Simulation summary

Au₁₂Ca (I4/mmm, #139), (101) surface by r2SCAN => adsorption energy of whole H2 in r2SCAN -0.12 eV
GeO₄Ti (Cmmm, #65), (100) surface by r2SCAN => adsorption energy of whole H2 in r2SCAN -0.10 eV